DFT results

| Compound | Space group | System | Functional | Remark | Surface formation energy [J/m2] |
|---|---|---|---|---|---|
| NaBe2BC2 | Pnma | (100) surface | r2SCAN | - | 0.64 |
| Th$_2$COTe | I$\bar{4}$m2 | (001)-oriented surface, another termination | r²SCAN+rVV10 | may be polar | 1.64 |
| MnFe2B | Pnma | (101) surface | PBEsol | - | 3.28 |
| AgSbSe | P2$_1$/c | (10$\bar{2}$)-oriented surface | r2SCAN | - | 0.15 |
| HgSb$_2$S | R3m | (10$\bar{1}$1)-oriented surface | r²SCAN+rVV10 | - | 0.32 |
| BaNi2N2 | I4/mcm | (101) surface | r2SCAN | - | 0.74 |
| Sr$_4$Tc$_5$O$_{15}$ | P4/m | (001)-oriented surface | r2SCAN | - | 1.19 |
| CaMn$_4$C$_4$ | I4/m | (110)-oriented surface | r2SCAN | - | 1.62 |
| Ca$_5$Fe$_6$O$_{14}$ | Cm | (22$\bar{1}$)-oriented surface | r2SCAN | - | 1.02 |
| CaMnBeP$_2$ | P4/nmm | (104)-oriented surface | r2SCAN | may be polar | 0.70 |
| TaWO$_4$ | I4$_1$md | (310)-oriented surface | r2SCAN | - | 1.68 |
| MgZr$_2$CN$_2$ | R3m | (01$\bar{1}$5)-oriented surface | r2SCAN | may be polar | 1.54 |